Computed values

| Crystal | Symmetry | System | Method | Result |
|---|---|---|---|---|
| monoclinic LiTa3O8 | C2/c | H interstitial | DD-RSH-CAM | transition level above valence band (+1/0) 5.51 eV; transition level below conduction band (+1/0) 0.70 eV; transition level above valence band (0/-1) 5.58 eV; transition level below conduction band (0/-1) 0.64 eV |
| Ti2Mn2CoIrSi2 | P-4m2 | (100) surface, ending in TiMnIrSi over TiMnCoSi, from the bulk band edges | HSE06 | ionization energy 4.62 eV |